First-principles data

Mg<sub>2</sub>LaPt intermetallic (space group Cmcm), (010) face, 5.2 Å film; HSE06 (remark: doubtful: it includes the strain energy of another functional's geometry); surface energy: 0.84 J/m²
GaAl3As3Sb (space group P3m1), (11-20) surface, 10.2 Å film; HSE06; surface energy: 0.58 J/m²
V<sub>3</sub>Ir intermetallic (space group Fm-3m), (110) face, 4.2 Å film; HSE06 (remark: doubtful: it includes the strain energy of another functional's geometry); surface energy: 2.94 J/m²
CsBiSTe (11-20) surface (space group R3m), 8.7 Å film; PET-OMat-S (machine-learned potential); surface energy: 0.13 J/m²
Sr6Sb3O2 (space group I4/mmm), (101) surface, 4.9 Å film; MACE-MPA-0 (machine-learned potential); surface energy: 0.56 J/m²
Sc<sub>3</sub>Se (scandium selenide) (space group Cmcm), (001) face, 16.9 Å film; LDA (remark: doubtful: it includes the strain energy of another functional's geometry); surface energy: 1.64 J/m²
Sc<sub>3</sub>AuAl<sub>2</sub> intermetallic (space group P4/mmm), (110) face, 4.8 Å film; r2SCAN+SOC; surface energy: 1.36 J/m²
InTeS (001) surface (space group P2<sub>1</sub>/c), 13.2 Å film; PBEsol; surface energy: 0.36 J/m²
ordered In<sub>0.4</sub>Ga<sub>0.6</sub>As<sub>0.4</sub>Sb<sub>0.6</sub> (100) surface (space group Imm2), 8.6 Å film; HSE06 (remark: doubtful: it includes the strain energy of another functional's geometry); surface energy: 0.48 J/m²
Mg5Zr4 (space group I4/mmm), (110) surface, 13.9 Å film; LDA (remark: doubtful: it includes the strain energy of another functional's geometry); surface energy: 1.98 J/m²
MoIr<sub>3</sub>Al<sub>2</sub> intermetallic (space group P4/mmm), (110) face, 4.1 Å film; MACE-MPA-0 (machine-learned potential); surface energy: 2.47 J/m²
La9Ga4 (space group I4/m), (001) surface, 7.6 Å film; HSE12s (remark: doubtful: it includes the strain energy of another functional's geometry); surface energy: 0.85 J/m²
Co<sub>3</sub>In<sub>2</sub>O<sub>8</sub> (cobalt indium oxide) (space group C2/m), (110) face, 14.8 Å film; PET-OMat-S (machine-learned potential); surface energy: 1.01 J/m²
Ba<sub>2</sub>Cu<sub>3</sub>O<sub>5</sub> (barium copper oxide) (space group Immm), (010) face, 7.9 Å film; BEEF-vdW (remark: doubtful: it includes the strain energy of another functional's geometry); surface energy: 0.64 J/m²
HgZn<sub>2</sub>S<sub>3</sub> (mercury zinc sulfide) (space group Imm2), (100) face, 3.9 Å film; HSE06; surface energy: 0.26 J/m²
Rb<sub>2</sub>AuCl (rubidium gold chloride) (space group R-3m), (10-10) face, 6.8 Å film; PBEsol; surface energy: 0.28 J/m²
WCo<sub>2</sub>Ni intermetallic (space group I-4m2), (100) face, 5.3 Å film; SevenNet-0 (machine-learned potential); surface energy: 3.06 J/m²
Cs<sub>2</sub>TlCl<sub>5</sub> (cesium thallium chloride) (space group I4mm), (100) face, 7.7 Å film; r2SCAN; surface energy: 0.11 J/m²
BaMgO<sub>2</sub> (barium magnesium oxide) (space group P4/nmm), (100) face, 9.8 Å film; OFR2; surface energy: 1.01 J/m²
V<sub>4</sub>AuCuC<sub>2</sub> (vanadium gold copper carbide) (space group P-6m2), (11-20) face, 7.2 Å film; PET-OMAD-S (machine-learned potential); surface energy: 2.73 J/m²
Rb (space group I4/mmm), (001) surface, 21.3 Å film; MACE-MPA-0 (machine-learned potential) (remark: doubtful); surface energy: 0.05 J/m²
Cu3Au-type MgPt<sub>3</sub> (311) surface, 10.6 Å film; PET-MAD-S 1.6 (machine-learned potential); surface energy: 1.96 J/m²
chromium diarsenide (010) surface (space group Cmc2<sub>1</sub>), 17.0 Å film; LDA (remark: doubtful: it includes the strain energy of another functional's geometry); surface energy: 1.25 J/m²
ordered HfTa<sub>0.5</sub>Nb<sub>0.5</sub>Ge (001) surface (space group Immm), 7.3 Å film; PBEsol; surface energy: 1.87 J/m²